Relaxed structures from a DFT study of RhCl(PF3)2 adsorbed on Rh(211) precovered with 7.9 O per nm²

They can include metastable forms and reference structures, such as a clean host or a free molecule. Learned potentials proposed many of the starting structures, and made any amorphous part.

A slab (ClF6O14P2Rh121), relaxed in rev-vdW-DF2 with the first 60 atoms held:
144
Lattice="13.4753 0 0 -2.6951 13.2031 0 0 0 27.5" pbc="T T F"
Rh 6.738 0 6
Rh -0.27 1.32 6
Rh 6.199 2.641 6
Rh -0.808 3.961 6
Rh 5.66 5.281 6
Rh -1.347 6.601 6
Rh 5.121 7.922 6
Rh -1.887 9.242 6
Rh 4.582 10.562 6
Rh -2.426 11.883 6
Rh 2.156 0.44 6.778
Rh 8.624 1.76 6.778
Rh 1.617 3.081 6.778
Rh 8.085 4.401 6.778
Rh 1.078 5.721 6.778
Rh 7.546 7.042 6.778
Rh 0.539 8.362 6.778
Rh 7.007 9.682 6.778
Rh 0 11.002 6.778
Rh 6.468 12.323 6.778
Rh 11.05 0.88 7.556
Rh 4.043 2.2 7.556
Rh 10.511 3.521 7.556
Rh 3.504 4.841 7.556
Rh 9.972 6.161 7.556
Rh 2.965 7.482 7.556
Rh 9.433 8.802 7.556
Rh 2.426 10.122 7.556
Rh 8.894 11.443 7.556
Rh 1.887 12.763 7.556
Rh 0 0 8.334
Rh 6.468 1.32 8.334
Rh -0.539 2.641 8.334
Rh 5.929 3.961 8.334
Rh -1.078 5.281 8.334
Rh 5.39 6.601 8.334
Rh -1.617 7.922 8.334
Rh 4.851 9.242 8.334
Rh -2.156 10.562 8.334
Rh 4.312 11.883 8.334
Rh 8.894 0.44 9.112
Rh 1.887 1.76 9.112
Rh 8.355 3.081 9.112
Rh 1.347 4.401 9.112
Rh 7.816 5.721 9.112
Rh 0.808 7.042 9.112
Rh 7.277 8.362 9.112
Rh 0.27 9.682 9.112
Rh 6.738 11.002 9.112
Rh -0.269 12.323 9.112
Rh 4.312 0.88 9.89
Rh 10.78 2.2 9.89
Rh 3.773 3.521 9.89
Rh 10.241 4.841 9.89
Rh 3.234 6.161 9.89
Rh 9.702 7.482 9.89
Rh 2.695 8.802 9.89
Rh 9.163 10.122 9.89
Rh 2.156 11.443 9.89
Rh 8.624 12.763 9.89
Rh 13.19 1.338 10.64
Rh 6.194 2.621 10.631
Rh 5.657 5.275 10.618
Rh 12.109 6.617 10.635
Rh 5.123 7.909 10.621
Rh -0.815 3.995 10.652
Rh 11.58 9.263 10.652
Rh 4.571 10.537 10.689
Rh 11.034 11.903 10.675
Rh 4.03 13.181 10.654
Rh 2.123 0.438 11.445
Rh 8.609 1.736 11.412
Rh 1.619 3.096 11.363
Rh 8.082 4.374 11.414
Rh 7.552 7.004 11.418
Rh 0.526 8.371 11.412
Rh -0.012 11.01 11.423
Rh 6.468 12.301 11.378
Rh 1.051 5.734 11.472
Rh 6.972 9.661 11.469
Rh 11.026 0.858 12.182
Rh 4.034 2.21 12.179
Rh 10.516 3.496 12.155
Rh 3.524 4.851 12.164
Rh 9.941 6.134 12.189
Rh 2.956 7.474 12.167
Rh 9.429 8.797 12.153
Rh 2.403 10.131 12.194
Rh 8.872 11.417 12.167
Rh 1.872 12.768 12.176
Rh 5.444 6.502 12.936
Rh 6.451 1.282 12.988
Rh -0.553 2.754 12.975
Rh 5.957 3.904 12.964
Rh 11.811 8.005 12.966
Rh 11.229 10.609 13.041
Rh 4.255 11.833 13.05
Rh 13.437 0.114 13.065
Rh 12.364 5.389 13.073
Rh 4.875 9.111 13.054
Rh 8.872 0.355 13.713
Rh 1.896 1.863 13.733
Rh 7.298 8.223 13.726
Rh 8.326 2.934 13.755
Rh 1.346 4.524 13.811
Rh 7.767 5.585 13.793
Rh 0.858 7.086 13.847
Rh -0.342 12.471 13.848
Rh 6.659 10.885 13.891
Rh 0.221 9.799 14.07
Rh 4.319 1.019 14.531
Rh 3.869 3.585 14.508
Rh 9.17 9.928 14.546
Rh 10.992 1.957 14.612
O 0.519 2.926 14.641
Rh 10.26 4.597 14.57
Rh 3.519 6.292 14.617
Rh 9.87 7.238 14.613
O -0.618 8.125 14.625
Rh 2.157 11.634 14.593
Rh 8.639 12.526 14.587
Rh 2.772 9.049 14.664
O -1.311 10.954 14.707
O 5.292 12.088 14.702
O 12.547 0.763 14.848
O 4.497 8.11 14.774
O 11.44 6.05 14.853
O 9.527 3.013 15.341
Rh 6.219 2.647 15.386
O 2.578 4.783 15.365
O 8.425 8.255 15.367
O 2.016 7.371 15.48
O 7.848 11.062 15.51
O 0.786 12.777 15.509
O 1.497 10.101 15.607
Cl 6.996 4.932 15.954
P 4.131 2.539 16.646
F 8.733 0.995 16.882
P 7.209 1.394 16.91
F 2.559 2.36 16.869
F 3.943 13.153 17.145
F 4.309 3.776 17.625
F 4.477 1.407 17.718
F 7.175 1.937 18.384

A slab (ClF6O14P2Rh121), relaxed in rev-vdW-DF2 with the first 60 atoms held:
144
Lattice="13.4753 0 0 -2.6951 13.2031 0 0 0 27.5" pbc="T T F"
Rh 6.738 0 6
Rh -0.27 1.32 6
Rh 6.199 2.641 6
Rh -0.808 3.961 6
Rh 5.66 5.281 6
Rh -1.347 6.601 6
Rh 5.121 7.922 6
Rh -1.887 9.242 6
Rh 4.582 10.562 6
Rh -2.426 11.883 6
Rh 2.156 0.44 6.778
Rh 8.624 1.76 6.778
Rh 1.617 3.081 6.778
Rh 8.085 4.401 6.778
Rh 1.078 5.721 6.778
Rh 7.546 7.042 6.778
Rh 0.539 8.362 6.778
Rh 7.007 9.682 6.778
Rh 0 11.002 6.778
Rh 6.468 12.323 6.778
Rh 11.05 0.88 7.556
Rh 4.043 2.2 7.556
Rh 10.511 3.521 7.556
Rh 3.504 4.841 7.556
Rh 9.972 6.161 7.556
Rh 2.965 7.482 7.556
Rh 9.433 8.802 7.556
Rh 2.426 10.122 7.556
Rh 8.894 11.443 7.556
Rh 1.887 12.763 7.556
Rh 0 0 8.334
Rh 6.468 1.32 8.334
Rh -0.539 2.641 8.334
Rh 5.929 3.961 8.334
Rh -1.078 5.281 8.334
Rh 5.39 6.601 8.334
Rh -1.617 7.922 8.334
Rh 4.851 9.242 8.334
Rh -2.156 10.562 8.334
Rh 4.312 11.883 8.334
Rh 8.894 0.44 9.112
Rh 1.887 1.76 9.112
Rh 8.355 3.081 9.112
Rh 1.347 4.401 9.112
Rh 7.816 5.721 9.112
Rh 0.808 7.042 9.112
Rh 7.277 8.362 9.112
Rh 0.27 9.682 9.112
Rh 6.738 11.002 9.112
Rh -0.269 12.323 9.112
Rh 4.312 0.88 9.89
Rh 10.78 2.2 9.89
Rh 3.773 3.521 9.89
Rh 10.241 4.841 9.89
Rh 3.234 6.161 9.89
Rh 9.702 7.482 9.89
Rh 2.695 8.802 9.89
Rh 9.163 10.122 9.89
Rh 2.156 11.443 9.89
Rh 8.624 12.763 9.89
Rh 13.191 1.345 10.63
Rh 6.196 2.617 10.632
Rh 5.658 5.275 10.618
Rh 12.11 6.622 10.64
Rh 5.123 7.907 10.63
Rh -0.815 3.995 10.652
Rh 11.565 9.271 10.673
Rh 4.576 10.535 10.686
Rh 11.03 11.898 10.663
Rh 4.026 13.174 10.663
Rh 2.125 0.451 11.409
Rh 8.608 1.727 11.412
Rh 1.619 3.1 11.369
Rh 8.079 4.371 11.411
Rh 7.551 7.003 11.421
Rh 0.525 8.374 11.409
Rh 6.461 12.3 11.381
Rh 1.048 5.738 11.471
Rh 6.977 9.668 11.472
Rh -0.047 11.003 11.476
Rh 11.031 0.859 12.173
Rh 4.037 2.208 12.184
Rh 10.51 3.494 12.151
Rh 3.519 4.844 12.163
Rh 9.945 6.133 12.189
Rh 2.955 7.474 12.175
Rh 9.413 8.793 12.155
Rh 2.426 10.133 12.184
Rh 8.869 11.423 12.158
Rh 1.882 12.768 12.16
Rh 5.434 6.484 12.936
Rh 0.002 0.129 13.007
Rh 6.445 1.267 12.996
Rh 12.903 2.747 12.979
Rh 5.96 3.893 12.965
Rh 11.784 8.02 12.983
Rh 12.368 5.393 13.071
Rh 4.882 9.107 13.075
Rh 11.279 10.691 13.134
Rh 4.268 11.827 13.087
Rh 8.925 0.33 13.702
Rh 1.903 1.86 13.733
Rh 8.322 2.908 13.747
Rh 7.295 8.216 13.714
Rh 1.343 4.524 13.813
Rh 7.778 5.557 13.792
Rh -0.303 12.444 13.751
Rh 0.844 7.083 13.851
Rh 0.225 9.787 13.86
Rh 6.711 10.859 13.912
Rh 3.869 3.582 14.512
Rh 4.295 1.003 14.558
O 0.516 2.917 14.63
Rh 10.314 4.484 14.586
Rh 3.519 6.288 14.623
Rh 9.868 7.104 14.64
O -0.623 8.195 14.615
Rh 2.097 11.619 14.572
Rh 11.049 1.817 14.655
Rh 2.739 9.06 14.674
Rh 9.278 9.685 14.739
O 5.36 12.082 14.712
Rh 8.829 12.345 14.668
O 12.631 0.68 14.811
O 11.476 5.974 14.846
O 4.463 8.118 14.779
O 10.594 11.069 14.957
O 9.55 2.892 15.299
Rh 6.222 2.623 15.367
O 2.575 4.78 15.368
O 8.342 8.093 15.372
O 2.002 7.37 15.472
O 1.343 10.081 15.509
O 0.667 12.74 15.457
O 7.838 10.938 15.551
Cl 7.018 4.886 15.954
P 4.084 2.481 16.62
F 8.708 0.965 16.896
P 7.182 1.355 16.898
F 2.511 2.337 16.857
F 3.92 13.11 17.116
F 4.298 3.706 17.611
F 4.429 1.341 17.683
F 7.117 1.893 18.373

A slab (ClF6O14P2Rh121), relaxed in rev-vdW-DF2 with the first 60 atoms held:
144
Lattice="13.4753 0 0 -2.6951 13.2031 0 0 0 27.5" pbc="T T F"
Rh 6.738 0 6
Rh -0.27 1.32 6
Rh 6.199 2.641 6
Rh -0.808 3.961 6
Rh 5.66 5.281 6
Rh -1.347 6.601 6
Rh 5.121 7.922 6
Rh -1.887 9.242 6
Rh 4.582 10.562 6
Rh -2.426 11.883 6
Rh 2.156 0.44 6.778
Rh 8.624 1.76 6.778
Rh 1.617 3.081 6.778
Rh 8.085 4.401 6.778
Rh 1.078 5.721 6.778
Rh 7.546 7.042 6.778
Rh 0.539 8.362 6.778
Rh 7.007 9.682 6.778
Rh 0 11.002 6.778
Rh 6.468 12.323 6.778
Rh 11.05 0.88 7.556
Rh 4.043 2.2 7.556
Rh 10.511 3.521 7.556
Rh 3.504 4.841 7.556
Rh 9.972 6.161 7.556
Rh 2.965 7.482 7.556
Rh 9.433 8.802 7.556
Rh 2.426 10.122 7.556
Rh 8.894 11.443 7.556
Rh 1.887 12.763 7.556
Rh 0 0 8.334
Rh 6.468 1.32 8.334
Rh -0.539 2.641 8.334
Rh 5.929 3.961 8.334
Rh -1.078 5.281 8.334
Rh 5.39 6.601 8.334
Rh -1.617 7.922 8.334
Rh 4.851 9.242 8.334
Rh -2.156 10.562 8.334
Rh 4.312 11.883 8.334
Rh 8.894 0.44 9.112
Rh 1.887 1.76 9.112
Rh 8.355 3.081 9.112
Rh 1.347 4.401 9.112
Rh 7.816 5.721 9.112
Rh 0.808 7.042 9.112
Rh 7.277 8.362 9.112
Rh 0.27 9.682 9.112
Rh 6.738 11.002 9.112
Rh -0.269 12.323 9.112
Rh 4.312 0.88 9.89
Rh 10.78 2.2 9.89
Rh 3.773 3.521 9.89
Rh 10.241 4.841 9.89
Rh 3.234 6.161 9.89
Rh 9.702 7.482 9.89
Rh 2.695 8.802 9.89
Rh 9.163 10.122 9.89
Rh 2.156 11.443 9.89
Rh 8.624 12.763 9.89
Rh 13.188 1.337 10.637
Rh 6.194 2.621 10.634
Rh 5.66 5.276 10.618
Rh 12.11 6.616 10.632
Rh 5.12 7.907 10.624
Rh 12.659 3.992 10.653
Rh 11.566 9.273 10.656
Rh 4.574 10.536 10.685
Rh 11.028 11.897 10.688
Rh 4.028 13.178 10.661
Rh 2.118 0.45 11.421
Rh 8.608 1.734 11.413
Rh 1.619 3.098 11.367
Rh 8.081 4.375 11.414
Rh 7.548 7.008 11.426
Rh 0.523 8.374 11.404
Rh 6.462 12.301 11.378
Rh 1.046 5.735 11.471
Rh 6.978 9.663 11.462
Rh -0.027 11.011 11.452
Rh 11.031 0.857 12.184
Rh 4.034 2.212 12.186
Rh 10.514 3.495 12.155
Rh 3.522 4.848 12.163
Rh 9.944 6.137 12.193
Rh 2.949 7.47 12.169
Rh 9.421 8.79 12.161
Rh 2.426 10.13 12.177
Rh 8.866 11.418 12.176
Rh 1.882 12.775 12.164
Rh 5.434 6.496 12.934
Rh 11.81 7.997 12.946
Rh 6.447 1.281 12.996
Rh -0.554 2.735 12.972
Rh 5.958 3.902 12.965
Rh -0.013 0.087 13.072
Rh 12.364 5.385 13.069
Rh 4.867 9.104 13.054
Rh -2.144 10.639 13.063
Rh 4.25 11.832 13.067
Rh 8.867 0.348 13.716
Rh 1.898 1.847 13.733
Rh 7.303 8.253 13.721
Rh 8.328 2.929 13.759
Rh 1.342 4.513 13.81
Rh 7.76 5.593 13.792
Rh -0.303 12.438 13.768
Rh 0.864 7.072 13.851
Rh 0.275 9.79 13.855
Rh 6.653 10.864 13.853
Rh 3.863 3.583 14.508
Rh 4.299 1.006 14.559
Rh 10.999 1.958 14.612
O 0.521 2.908 14.633
Rh 10.265 4.6 14.57
Rh 3.517 6.287 14.624
Rh 9.837 7.222 14.617
O -0.597 8.201 14.576
Rh 2.112 11.627 14.584
Rh 8.579 12.541 14.601
Rh 2.761 9.062 14.68
Rh 9.283 9.945 14.715
O 5.298 12.092 14.713
O 12.541 0.741 14.837
O 11.436 6.07 14.84
O 4.48 8.109 14.771
O 11.036 10.567 14.962
O 9.534 3.015 15.337
Rh 6.216 2.646 15.37
O 2.571 4.781 15.366
O 8.399 8.293 15.365
O 2.009 7.376 15.477
O 1.377 10.084 15.525
O 7.805 11.049 15.495
O 0.68 12.741 15.464
Cl 6.984 4.934 15.95
P 4.088 2.491 16.622
F 8.722 1.018 16.888
P 7.193 1.395 16.905
F 2.516 2.333 16.86
F 3.944 13.148 17.137
F 4.288 3.721 17.609
F 4.442 1.358 17.689
F 7.139 1.939 18.378

A slab (ClF6O14P2Rh121), relaxed in rev-vdW-DF2 with the first 60 atoms held:
144
Lattice="13.4753 0 0 -2.6951 13.2031 0 0 0 27.5" pbc="T T F"
Rh 6.738 0 6
Rh -0.27 1.32 6
Rh 6.199 2.641 6
Rh -0.808 3.961 6
Rh 5.66 5.281 6
Rh -1.347 6.601 6
Rh 5.121 7.922 6
Rh -1.887 9.242 6
Rh 4.582 10.562 6
Rh -2.426 11.883 6
Rh 2.156 0.44 6.778
Rh 8.624 1.76 6.778
Rh 1.617 3.081 6.778
Rh 8.085 4.401 6.778
Rh 1.078 5.721 6.778
Rh 7.546 7.042 6.778
Rh 0.539 8.362 6.778
Rh 7.007 9.682 6.778
Rh 0 11.002 6.778
Rh 6.468 12.323 6.778
Rh 11.05 0.88 7.556
Rh 4.043 2.2 7.556
Rh 10.511 3.521 7.556
Rh 3.504 4.841 7.556
Rh 9.972 6.161 7.556
Rh 2.965 7.482 7.556
Rh 9.433 8.802 7.556
Rh 2.426 10.122 7.556
Rh 8.894 11.443 7.556
Rh 1.887 12.763 7.556
Rh 0 0 8.334
Rh 6.468 1.32 8.334
Rh -0.539 2.641 8.334
Rh 5.929 3.961 8.334
Rh -1.078 5.281 8.334
Rh 5.39 6.601 8.334
Rh -1.617 7.922 8.334
Rh 4.851 9.242 8.334
Rh -2.156 10.562 8.334
Rh 4.312 11.883 8.334
Rh 8.894 0.44 9.112
Rh 1.887 1.76 9.112
Rh 8.355 3.081 9.112
Rh 1.347 4.401 9.112
Rh 7.816 5.721 9.112
Rh 0.808 7.042 9.112
Rh 7.277 8.362 9.112
Rh 0.27 9.682 9.112
Rh 6.738 11.002 9.112
Rh -0.269 12.323 9.112
Rh 4.312 0.88 9.89
Rh 10.78 2.2 9.89
Rh 3.773 3.521 9.89
Rh 10.241 4.841 9.89
Rh 3.234 6.161 9.89
Rh 9.702 7.482 9.89
Rh 2.695 8.802 9.89
Rh 9.163 10.122 9.89
Rh 2.156 11.443 9.89
Rh 8.624 12.763 9.89
Rh 12.653 3.974 10.617
Rh 5.645 5.252 10.65
Rh 12.108 6.63 10.636
Rh 5.116 7.903 10.614
Rh 11.029 11.894 10.628
Rh 4.038 13.182 10.646
Rh 13.183 1.355 10.651
Rh 6.184 2.612 10.695
Rh 11.566 9.27 10.678
Rh 4.574 10.529 10.668
Rh 2.135 0.449 11.374
Rh 8.077 4.381 11.367
Rh 1.067 5.737 11.407
Rh 7.53 7.019 11.412
Rh 0.526 8.379 11.382
Rh 6.978 9.654 11.429
Rh 6.473 12.306 11.377
Rh 8.6 1.737 11.461
Rh 1.577 3.09 11.458
Rh -0.037 11.008 11.467
Rh 11.045 0.873 12.164
Rh 4.002 2.221 12.174
Rh 10.47 3.538 12.2
Rh 3.514 4.827 12.196
Rh 9.965 6.154 12.205
Rh 2.945 7.486 12.188
Rh 9.437 8.777 12.162
Rh 2.406 10.136 12.173
Rh 8.871 11.453 12.227
Rh 1.895 12.772 12.2
Rh 13.454 0.07 12.888
Rh -1.063 5.35 12.894
Rh 5.403 6.525 12.919
Rh 12.902 2.754 13.047
Rh 4.878 9.114 13.05
Rh 4.352 11.763 12.988
Rh 6.505 1.2 13.075
Rh 5.88 3.878 13.138
Rh 11.786 7.96 13.077
Rh 11.284 10.681 13.072
Rh 1.312 4.511 13.725
Rh 7.785 5.631 13.696
Rh 0.778 7.109 13.737
Rh 7.296 8.268 13.726
Rh 6.809 10.902 13.742
Rh -0.225 12.371 13.704
Rh 8.925 0.357 13.803
Rh 1.75 1.786 13.777
Rh 8.382 3.019 13.781
Rh 0.186 9.777 13.846
Rh 4.256 1.095 14.498
Rh 10.768 2.092 14.536
Rh 3.649 3.545 14.594
Rh 3.351 6.349 14.582
Rh 9.633 7.288 14.631
Rh 2.69 8.979 14.588
Rh 9.15 9.938 14.591
Rh 2.279 11.707 14.649
O 7.059 4.114 14.738
Rh 10.744 4.765 14.697
O -0.591 8.129 14.712
O 5.434 11.898 14.657
O 4.361 8.035 14.794
O 10.465 11.324 14.845
Rh 9.027 12.692 14.798
O 5.927 0.207 14.875
O 12.149 3.379 14.89
O 1.531 0.262 15.061
O 10.127 0.485 15.396
O 2.377 4.883 15.384
O 1.403 10.145 15.413
O 8.233 8.477 15.473
O 10.341 6.097 15.901
O 3.535 2.14 16.053
Rh 1.601 1.597 16.517
Cl 12.785 0.822 16.812
F 0.215 4.512 17.247
P 1.214 3.42 17.747
F -0.289 12.014 17.868
P 2.228 0.325 18.219
F 2.413 4.31 18.214
F 3.627 0.614 18.859
F 0.562 3.142 19.15
F 1.363 0.197 19.515

A slab (ClF6O14P2Rh121), relaxed in rev-vdW-DF2 with the first 60 atoms held:
144
Lattice="13.4753 0 0 -2.6951 13.2031 0 0 0 27.5" pbc="T T F"
Rh 6.738 0 6
Rh -0.27 1.32 6
Rh 6.199 2.641 6
Rh -0.808 3.961 6
Rh 5.66 5.281 6
Rh -1.347 6.601 6
Rh 5.121 7.922 6
Rh -1.887 9.242 6
Rh 4.582 10.562 6
Rh -2.426 11.883 6
Rh 2.156 0.44 6.778
Rh 8.624 1.76 6.778
Rh 1.617 3.081 6.778
Rh 8.085 4.401 6.778
Rh 1.078 5.721 6.778
Rh 7.546 7.042 6.778
Rh 0.539 8.362 6.778
Rh 7.007 9.682 6.778
Rh 0 11.002 6.778
Rh 6.468 12.323 6.778
Rh 11.05 0.88 7.556
Rh 4.043 2.2 7.556
Rh 10.511 3.521 7.556
Rh 3.504 4.841 7.556
Rh 9.972 6.161 7.556
Rh 2.965 7.482 7.556
Rh 9.433 8.802 7.556
Rh 2.426 10.122 7.556
Rh 8.894 11.443 7.556
Rh 1.887 12.763 7.556
Rh 0 0 8.334
Rh 6.468 1.32 8.334
Rh -0.539 2.641 8.334
Rh 5.929 3.961 8.334
Rh -1.078 5.281 8.334
Rh 5.39 6.601 8.334
Rh -1.617 7.922 8.334
Rh 4.851 9.242 8.334
Rh -2.156 10.562 8.334
Rh 4.312 11.883 8.334
Rh 8.894 0.44 9.112
Rh 1.887 1.76 9.112
Rh 8.355 3.081 9.112
Rh 1.347 4.401 9.112
Rh 7.816 5.721 9.112
Rh 0.808 7.042 9.112
Rh 7.277 8.362 9.112
Rh 0.27 9.682 9.112
Rh 6.738 11.002 9.112
Rh -0.269 12.323 9.112
Rh 4.312 0.88 9.89
Rh 10.78 2.2 9.89
Rh 3.773 3.521 9.89
Rh 10.241 4.841 9.89
Rh 3.234 6.161 9.89
Rh 9.702 7.482 9.89
Rh 2.695 8.802 9.89
Rh 9.163 10.122 9.89
Rh 2.156 11.443 9.89
Rh 8.624 12.763 9.89
Rh 13.19 1.323 10.64
Rh 6.187 2.634 10.609
Rh 12.653 3.963 10.641
Rh 5.662 5.286 10.622
Rh 11.581 9.232 10.647
Rh 11.038 11.877 10.62
Rh 6.71 0.005 10.675
Rh -1.342 6.597 10.651
Rh 5.106 7.925 10.659
Rh 4.582 10.571 10.658
Rh 2.14 0.458 11.434
Rh 8.603 1.758 11.396
Rh 1.607 3.081 11.403
Rh 8.081 4.417 11.433
Rh 1.082 5.707 11.431
Rh 7.544 7.04 11.403
Rh 0.544 8.349 11.39
Rh 7.003 9.691 11.409
Rh -0.023 10.994 11.414
Rh 6.448 12.322 11.433
Rh 11.047 0.86 12.181
Rh 4.017 2.211 12.207
Rh 10.521 3.53 12.17
Rh 3.493 4.819 12.202
Rh 9.984 6.183 12.176
Rh 2.953 7.467 12.226
Rh 9.406 8.798 12.211
Rh 2.427 10.106 12.226
Rh 8.89 11.439 12.198
Rh 1.866 12.727 12.172
Rh 5.969 3.966 12.872
Rh 6.434 1.375 13.025
Rh 12.918 2.594 12.998
Rh 12.35 5.236 13.009
Rh 5.329 6.56 12.998
Rh 11.804 7.913 13.029
Rh 4.809 9.218 13.021
Rh 11.288 10.578 12.952
Rh 4.231 11.919 13.033
Rh 10.773 13.175 12.972
Rh 1.862 1.722 13.711
Rh 8.363 3.082 13.721
Rh 0.224 9.684 13.705
Rh -0.349 12.288 13.707
Rh 8.902 0.512 13.834
Rh 1.351 4.352 13.774
Rh 7.829 5.643 13.841
Rh 0.748 7.007 13.947
Rh 7.288 8.352 13.864
Rh 6.724 11.03 13.929
Rh 10.768 2.244 14.535
Rh 10.269 4.825 14.476
Rh 8.719 12.826 14.509
Rh 4.25 0.776 14.585
Rh 3.301 5.994 14.583
O 6.404 6.723 14.625
Rh 9.289 10.133 14.618
O -0.114 5.343 14.677
Rh 9.754 7.503 14.702
O -0.644 8.257 14.679
Rh 2.75 8.762 14.65
O 5.851 9.413 14.669
Rh 2.067 11.389 14.716
O 5.262 12.214 14.665
Rh 4.454 3.455 14.771
O 5.728 1.943 14.878
O 8.881 1.953 15.246
Rh 13.158 1.352 15.416
O 0.605 12.5 15.429
O 9.019 5.891 15.49
O 2.06 7.203 15.514
O 8.053 11.338 15.517
O 3.303 10.301 15.568
O 10.349 8.984 15.661
Cl 1.534 2.92 15.838
O 4.126 4.878 15.869
F -1.996 11.629 16.566
P 11.737 2.498 16.785
F 11.38 4.057 16.874
P -2.443 13.085 16.945
F 10.544 1.84 17.57
F 1.447 0.26 17.89
F 9.964 12.714 18.034
F 12.689 2.603 18.075

A slab (O14Rh120), relaxed in rev-vdW-DF2 with the first 60 atoms held:
134
Lattice="13.4753 0 0 -2.6951 13.2031 0 0 0 27.5" pbc="T T F"
Rh 6.738 0 6
Rh -0.27 1.32 6
Rh 6.199 2.641 6
Rh -0.808 3.961 6
Rh 5.66 5.281 6
Rh -1.347 6.601 6
Rh 5.121 7.922 6
Rh -1.887 9.242 6
Rh 4.582 10.562 6
Rh -2.426 11.883 6
Rh 2.156 0.44 6.778
Rh 8.624 1.76 6.778
Rh 1.617 3.081 6.778
Rh 8.085 4.401 6.778
Rh 1.078 5.721 6.778
Rh 7.546 7.042 6.778
Rh 0.539 8.362 6.778
Rh 7.007 9.682 6.778
Rh 0 11.002 6.778
Rh 6.468 12.323 6.778
Rh 11.05 0.88 7.556
Rh 4.043 2.2 7.556
Rh 10.511 3.521 7.556
Rh 3.504 4.841 7.556
Rh 9.972 6.161 7.556
Rh 2.965 7.482 7.556
Rh 9.433 8.802 7.556
Rh 2.426 10.122 7.556
Rh 8.894 11.443 7.556
Rh 1.887 12.763 7.556
Rh 0 0 8.334
Rh 6.468 1.32 8.334
Rh -0.539 2.641 8.334
Rh 5.929 3.961 8.334
Rh -1.078 5.281 8.334
Rh 5.39 6.601 8.334
Rh -1.617 7.922 8.334
Rh 4.851 9.242 8.334
Rh -2.156 10.562 8.334
Rh 4.312 11.883 8.334
Rh 8.894 0.44 9.112
Rh 1.887 1.76 9.112
Rh 8.355 3.081 9.112
Rh 1.347 4.401 9.112
Rh 7.816 5.721 9.112
Rh 0.808 7.042 9.112
Rh 7.277 8.362 9.112
Rh 0.27 9.682 9.112
Rh 6.738 11.002 9.112
Rh -0.269 12.323 9.112
Rh 4.312 0.88 9.89
Rh 10.78 2.2 9.89
Rh 3.773 3.521 9.89
Rh 10.241 4.841 9.89
Rh 3.234 6.161 9.89
Rh 9.702 7.482 9.89
Rh 2.695 8.802 9.89
Rh 9.163 10.122 9.89
Rh 2.156 11.443 9.89
Rh 8.624 12.763 9.89
Rh 13.196 1.325 10.628
Rh 6.178 2.632 10.618
Rh 12.658 3.956 10.642
Rh 5.657 5.287 10.632
Rh 11.579 9.234 10.65
Rh 11.039 11.887 10.625
Rh 6.708 0.008 10.685
Rh -1.344 6.596 10.657
Rh 5.108 7.928 10.665
Rh 4.582 10.575 10.658
Rh 2.148 0.439 11.401
Rh 8.59 1.759 11.411
Rh 1.607 3.082 11.39
Rh 8.066 4.413 11.441
Rh 1.079 5.729 11.395
Rh 7.537 7.038 11.406
Rh 0.541 8.35 11.393
Rh 7.002 9.689 11.411
Rh -0.023 10.992 11.417
Rh 6.446 12.328 11.433
Rh 11.053 0.868 12.16
Rh 4.011 2.203 12.181
Rh 10.514 3.54 12.152
Rh 3.489 4.829 12.189
Rh 9.984 6.186 12.17
Rh 2.952 7.47 12.226
Rh 9.406 8.802 12.213
Rh 2.425 10.112 12.229
Rh 8.882 11.428 12.191
Rh 1.863 12.727 12.177
Rh 5.955 3.965 12.895
Rh 0.004 0.018 12.988
Rh 12.933 2.602 13.009
Rh 12.371 5.231 13.031
Rh 5.321 6.564 13.017
Rh 11.799 7.909 13.032
Rh 4.808 9.23 13.018
Rh 11.284 10.595 12.954
Rh 4.238 11.926 13.04
Rh 6.389 1.383 13.071
Rh 1.853 1.771 13.685
Rh 8.352 3.085 13.747
Rh 1.382 4.325 13.744
Rh 0.219 9.678 13.707
Rh -0.382 12.297 13.717
Rh 7.829 5.648 13.844
Rh 8.912 0.521 13.851
Rh 0.744 6.996 13.919
Rh 7.299 8.356 13.869
Rh 6.758 11.045 13.96
Rh 10.799 2.22 14.407
Rh 10.28 4.814 14.458
Rh 8.758 12.87 14.469
Rh 4.219 0.779 14.595
Rh 4.002 3.413 14.551
O 6.409 6.727 14.633
Rh 9.334 10.146 14.637
O -0.037 5.271 14.692
Rh 3.289 6.005 14.663
Rh 9.76 7.497 14.704
O -0.65 8.252 14.678
Rh 2.742 8.789 14.652
O 5.867 9.437 14.654
Rh 2.054 11.398 14.722
O 5.273 12.222 14.667
O 5.587 2.084 14.848
O 8.982 1.967 15.262
O 0.578 12.495 15.423
O 9.04 5.873 15.491
O 2.043 7.23 15.5
O 3.325 10.331 15.546
O 8.124 11.394 15.504
O 10.354 8.971 15.68
O 4.176 4.809 15.797
